Calculated properties

Q: What does r2SCAN+rVV10 give for BiTcO₅ (No. 2)?
A: The modulus of rigidity is 16 GPa and the elastic modulus (E) is 40 GPa.

Task: estimate the r2SCAN+rVV10 result for HfTe (No. 129).
Answer: layer exfoliation energy 32.0 meV Å⁻² and exfoliation energy E_exf (dispersion term omitted) 10.0 meV Å⁻²

Q: What does r2SCAN give for Li₆YSb₃ (No. 166) (elements: metals)?
A: The minimum anti-site pair energy is 1.24 eV.

Q: What does DD-r2SCANH with spin-orbit coupling give for chalcopyrite AgGaSe2 (I-42d)?
A: The DD-r²SCANH direct–fundamental gap difference Eg,dir − Eg is 0.00 eV.

Q: What does r2SCAN+rVV10 give for Y5GaTe4 (I4/m)?
A: The enthalpy of formation is -1.46 eV/atom.

Q: What does r2SCAN give for CrRuRh₂InAs₁₂ (No. 2)?
A: The atomic volume is 18.7 A^3/atom.

Task: estimate the HSE06, as a correction to r2SCAN+rVV10 result for the (0001) surface of GaCl2F (P63/m) (against: GaAs).
Answer: HSE06 ionization potential 9.12 eV and HSE06 electron affinity 3.76 eV

Task: estimate the r2SCAN result for Sc₂Be₂₄C₉N₆ (No. 162).
Answer: atomic volume 7.3 A^3/atom

Q: What does r2SCAN give for MgPdTe (F-43m)?
A: The modulus of rigidity is 24 GPa and the elastic modulus (E) is 66 GPa.

Task: estimate the r2SCAN result for VMoC (No. 33).
Answer: theoretical electronic band gap 0.00 eV
Experiment gives VMoC (hexagonal) a band gap of 0 eV (a metal, no gap).

Q: What does r2SCAN+U give for K2Ni2C6O15 (R-3c)?
A: The theoretical electronic band gap is 4.19 eV.

Task: estimate the r2SCAN result for MgAlGe(210) surface (No. 62).
Answer: surface energy 0.59 J m⁻²